Computed values

An ordered monolayer of the thiol C4H10S (R-SH → RS* + ½ H2, R = butyl) on bare Au(111) (5.49 molecules per nm², 2 per cell) was studied in optB88-vdW on rev-vdW-DF2 geometries (remark: not checked against measurements; noisy by about 0.05 eV; without the herringbone reconstruction), where its substrate work function before coating equals 5.49 eV.